DFT results

low-cristobalite SiO2(101) with 4.9 Si–CH3 per square nanometre, etch step (*O)3Si(CH3) + HCl(g) → (*O)2SiCl(CH3) + *OH (HCl breaking the Si-O back bond), 1.63 nm² cell
functional: r2SCAN+rVV10
remark: this method missed its lab check on barriers
Ea (from the adsorbed state): 1.59 eV
ΔETS vs. isolated reactants: 1.27 eV
ΔE‡_rev: 0.64 eV